| Crystal | Case | Method | Remark | Result |
|---|---|---|---|---|
| slab model of the orthorhombic Pca21 HfO2 (001) surface (free-standing, 6 cation layers) | polar axis c, 1×2 cell, with 2 × (OH⁻ added on the positive face and H⁺ added on the negative face), doped with 1 La for Hf and 1 F for O per 52 Å² cell, dopants in the outermost cation layer at the polarization's negative face | LDA on r2SCAN+rVV10 geometries | not checked against measurements | solution energy (taking up hexagonal La2O3 and HF and giving off monoclinic HfO2 and H2O) -2.969 eV per La |
| slab model of the orthorhombic Pca21 Hf0.5Zr0.5O2 (001) surface (free-standing, 6 cation layers) | polar axis c, Hf and Zr in alternate planes, 1×2 cell, with 2 × (OH⁻ added on the positive face and H⁺ added on the negative face), doped with 1 La for Hf and 1 interstitial H per 53 Å² cell, dopants in the outermost cation layer at the polarization's negative face | one-shot HSE06 on r2SCAN+rVV10 orbitals and geometries | not checked against measurements | solution energy (taking up hexagonal La2O3 and H2O and giving off monoclinic HfO2) -2.076 eV per La |
| a free-standing (101) film of 6 cation layers cut from tetragonal (P42/nmc) ZrO2 | indexed on a 3.6 × 3.6 × 5.2 Å cell, bare, doped with 1 La for Zr and 1 interstitial H per 45 Å² cell, dopants in the middle layers | PBEsol on r2SCAN+rVV10 geometries | not checked against measurements | solution energy (taking up hexagonal La2O3 and H2O and giving off monoclinic ZrO2) 0.186 eV per La; magnitude of the change on doping in the vacuum-level step 0.31 eV |